DFT results

alpha-quartz GeO₂ [P3₁21, trigonal], Mg(Ge), charge -1, spin 1/2, about C2 symmetry, nucleus: Mg with 4 O at 1.87 to 1.97 Å, part of the defect, 1.96 Å from the atom with the most spin by PBEsol on HSE06 geometries (remark: the isotropic part lacks core polarization) -> ²⁵Mg isotropic hyperfine coupling constant 3.91 MHz, b(²⁵Mg) = (A∥ − a)/2 0.12 MHz